crystal; space group; system; method; remark; result
KNaMg₂Ge₄O₁₀F₂; C2/m; -; DFT-HSE06; doubtful; hole mass (harmonic mean over directions) 3.623 m_e
radium lanthanum molybdenum oxide (Ra₂LaMoO₆); Fm3̄m; (001)-plane biaxial strain: -1.5%, cell clamped out of plane; DFT-r2SCAN; without LO-TO splitting; highest zone-center phonon frequency 786 cm-1
Ga₄AsSb₃; R3m; -; DFT-HSE06; -; volume 27 Å³/atom
Ag₅In intermetallic; P6̄2m; -; DFT-r2SCAN; -; volume 18 Å³/atom
LiMgCuSn intermetallic; F4̄3m; -; DFT (LDA); -; volume 16 Å³/atom
Y₂OSeF₂; R3̄m; -; DFT-PBEsol; -; "hole mass (harmonic mean over directions) 0.786 m_e; shear modulus (Hill average) 57.26 GPa; Young's modulus (Hill average) 147.6 GPa; elastic constant C11 200.3 GPa; elastic constant C12 99.87 GPa"
TaNb₂Al intermetallic; P4/mmm; -; DFT-HSE06; -; volume 17 Å³/atom
Cd₃Hg₂SeTe₄; R3m; biaxially strained by -2.4% in the (101̄0) plane; DFT-r2SCAN; -; "lattice constant c 54.68 Å; density 6.635 g/cm³; mean distance to the nearest neighbour 2.768 Å; shortest distance from Cd to its first shell of neighbours 2.713 Å; longest distance from Cd to its first shell of neighbours 2.820 Å; strain normal to the (10-10) plane 2.503 %"
LaMgAg₂In₂ intermetallic; P3̄m1; -; HISS; -; "elastic constant C33 72.02 GPa; elastic constant C44 24.76 GPa; Poisson's ratio (Hill average) 0.317; longitudinal speed of sound in a polycrystal 3.707 km/s; transverse speed of sound in a polycrystal 1.918 km/s; elastic Debye temperature 221.3 K"
NiAs-type ScTe; P6₃/mmc; uniaxial ε_[11̄00] = +2%, ε_⊥ = 0; DFT (LDA); -; "density of states within about 0.2 eV of the Fermi level 0.808 states/eV per atom; energy relative to the unstrained cell 3.359 meV/atom; uniaxial stress, positive in tension 2.023 GPa"
tin telluride (SnTe₂); P3̄m1; -; rVV10; -; volume 33 Å³/atom
silver nickel antimonide (AgNiSb₂); P3̄m1; -; DFT-PBEsol; -; phonon-limited resistivity at 300 K 10 μΩ cm
mercury hafnium oxide (HgHfO₃); R3̄c; -; DFT-PBEsol; -; mean electron effective mass 0.36 m_e
YPd intermetallic; Cmcm; -; DFT-PBEsol; -; "density of states within about 0.2 eV of the Fermi level 0.664 states/eV per atom; mean Fermi velocity 4.683 10⁵ m/s; Drude plasma energy (mean over directions) 4.721 eV; resistivity times mean free path, ρλ (mean over directions) 12.25 10⁻¹⁶ Ω m²"
NiAs-type AlAs; P6₃/mmc; (0001)-plane biaxial strain: +2.4%, cell clamped out of plane; DFT-r2SCAN; -; lowest optical phonon at the zone centre (negative if imaginary) 131.0 cm⁻¹
sodium aluminum selenide (NaAlSe₂); C2; -; MACE-MPA-0 (machine-learned potential); -; formation energy -1.0 eV/atom
Mn₃Pt intermetallic; P6₃/mmc; -; DFT-PBEsol; -; lowest optical phonon at the zone centre (negative if imaginary) 69.45 cm⁻¹
Al₂PSb; P3m1; -; DFT-r2SCAN; -; lowest optical phonon at the zone centre (negative if imaginary) 76.39 cm⁻¹
Sc3GeTe2; P-3m1; -; WC; -; density of states within about 0.2 eV of the Fermi level 0.423 states/eV per atom
HfZrSe₂Te₂; P3̄m1; -; r2SCAN+D3(BJ); -; formation energy -1.3 eV/atom
Ca2PtAuP2; P-6m2; +4.5% biaxial strain in the (001) plane; SevenNet-0 (machine-learned potential); -; lowest optical phonon at the zone centre (negative if imaginary) 24.77 cm⁻¹
CuTlSe2; P-4m2; -; PET-OMAD-S (machine-learned potential); -; "shear modulus (Hill average) 19.35 GPa; Young's modulus (Hill average) 52.04 GPa; elastic constant C11 87.94 GPa; elastic constant C12 32.05 GPa; elastic constant C13 48.90 GPa; elastic constant C33 67.65 GPa"
ZrTiGe₂Si₂; C2/m; -; PET-OMAD-S (machine-learned potential); -; bulk modulus 115 GPa
Li₂ScTlS₂Se₂; P1; -; DFT-r2SCAN; -; mean electron effective mass 0.68 m_e
cesium lead selenide (CsPbSe₃); P1̄; -; DFT-r2SCAN; -; formation energy -0.7 eV/atom
cobalt bismuth telluride (CoBiTe); Pmn2₁; -; DFT (LDA); -; volume 22 Å³/atom
InB3P2Sb2; Cmm2; -; DFT-PBEsol; -; lowest optical phonon at the zone centre (negative if imaginary) -164.2 cm⁻¹
CsCl3; R-3m; -; DFT (LDA); -; volume 28 Å³/atom
SiH3I; Pmn21; at 4.5 GPa; DFT (LDA); -; lowest optical phonon at the zone centre (negative if imaginary) 69.28 cm⁻¹
indium gallium selenide (In₂GaSe₃); C2/m; -; rVV10; -; "hole mass (harmonic mean over directions) 0.253 m_e; shear modulus (Hill average) 14.84 GPa; Young's modulus (Hill average) 37.66 GPa; highest zone-centre vibration of the computed cell 244.5 cm⁻¹; energy of mixing from GaSe and InSe in the C2/m structure 5.475 meV/atom; Poisson's ratio (Hill average) 0.269"
NbMoRh2Al4; P-4m2; -; DFT-PBEsol; -; calculated band gap 0.0 eV
titanium chromium selenide (TiCrSe₂); P3̄1m; -; PBEsol+SOC; doubtful: the cell and its end members may not have kept one structure; energy of mixing from TiSe and CrSe in the P63/mmc structure 33.03 meV/atom